DFT results

[DFT-PBEsol] Hf3ZrO (Pm-3m): bulk modulus = 146 GPa
[DFT-PBEsol] Sn6SeTe5 (C2/m): bulk modulus = 48 GPa
[SevenNet-0 (machine-learned potential)] Ni2AuGa (P4/mmm): bulk modulus = 149 GPa
[DFT-PBEsol] TaTi5C4Si2 (P3m1): bulk modulus = 208 GPa
[DFT-PBEsol] Ru5Ga (Cmmm): bulk modulus = 279 GPa
[DFT-PBEsol] V2PdCuS4 (P-3m1): bulk modulus = 122 GPa
[DFT (LDA)] Cd5OS4 (I-4m2): bulk modulus = 77 GPa
[PET-MAD-S 1.6 (machine-learned potential)] Na2Li2Ca4SbAsP2 (Pm): bulk modulus = 37 GPa